Computed values

cubic Ti6InTe in Pm-3, no. 200 by DFT-PBE → theoretical density 6.15 g/cc, formation energy ΔEcp relative to the most competing phases 29 meV per atom, cohesive energy 4.78 eV per atom, N(EF) 1.56 per eV per atom
TaOsB in P-62m by DFT-PBE → theoretical density 16.83 g/cc, formation energy ΔEcp relative to the most competing phases 70 meV per atom, cohesive energy 8.08 eV per atom, N(EF) 0.66 per eV per atom
hexagonal Cs2CaNiCl6 in P-6m2, no. 187 by DFT (r2SCAN) → theoretical density 3.20 g/cc, formation energy ΔEcp relative to the most competing phases 31 meV per atom, cohesive energy 3.68 eV per atom
orthorhombic TlOCN in Ima2, no. 46 by DFT-PBE → magnetic moment 0.00 μB per atom